TiMo3S7Se [Pm, no. 6], neutral sulfur monovacancy (site 3 of 7), 24-atom simulation cell by TM => density of states within about 0.4 eV of the Fermi level 0.229 states/eV per atom
La2RuCo3 [P6_3/mmc, no. 194], iridium dopant on a ruthenium site, substitution level 1/6 by AM05 => density of states within about 0.4 eV of the Fermi level 1.377 states/eV per atom
SbTe5 [P2/m, no. 10], tin dopant on an antimony site, substitution level 1/4 by MS-B86bl => density of states within about 0.4 eV of the Fermi level 0.434 states/eV per atom
YGaGe [P3m1], neutral Ge vacancy, 24-atom cell by DFT-r2SCAN => density of states within about 0.4 eV of the Fermi level 0.316 states/eV per atom
Au12CuIn3 [P4/mmm, no. 123], neutral gold monovacancy (site 2 of 5), 32-atom simulation cell by DFT-HSE06 => density of states within about 0.4 eV of the Fermi level 0.275 states/eV per atom
Ag5Al2 [P-1, no. 2], gallium dopant on an aluminum site, substitution level 1/8 by HSEsol => density of states within about 0.4 eV of the Fermi level 0.238 states/eV per atom
V2MoCr [Fm-3m], Hf substituting for Mo, 1 in 8 by DFT-HSE06 => density of states within about 0.4 eV of the Fermi level 0.799 states/eV per atom
ZrTa3C4 [I4/mmm, no. 139] by HISS => density of states within about 0.4 eV of the Fermi level 0.231 states/eV per atom
Mg2LaPd [Cmcm, no. 63], aluminum dopant on a magnesium site, substitution level 1/12 by r2SCAN+rVV10 => density of states within about 0.4 eV of the Fermi level 0.517 states/eV per atom
Ti4AuIn3 [P4/mmm, no. 123], aluminum dopant on an indium site (site 2 of 2), substitution level 1/12 by DFT-r2SCAN => density of states within about 0.4 eV of the Fermi level 0.856 states/eV per atom
Ti2CdC [P63/mmc], neutral O interstitial, 32-atom cell by DFT-r2SCAN => density of states within about 0.4 eV of the Fermi level 0.553 states/eV per atom
Ni2In3 [P-3m1, no. 164], scandium dopant on a nickel site, Sc doping level: 5.56% by DFT-PBEsol => density of states within about 0.4 eV of the Fermi level 0.362 states/eV per atom